First-principles data

| Formula | Symmetry | Theory | Elastic Debye temperature [K] | measured |
|---|---|---|---|---|
| Ga2NP | P-4m2 | DFT-PBE | 483.3 | - |
| HfTaGe2 | P4/mmm | rev-vdW-DF2 | 292.1 | - |
| perovskite BaSnO3 | - | DFT-PBE | 483.9 | Debye temperature = 522 K (ceramic, from elastic constants, 95% dense, ultrasonic pulse-echo) |
| SrGa2 | P6/mmm | DFT-r2SCAN | 304.3 | - |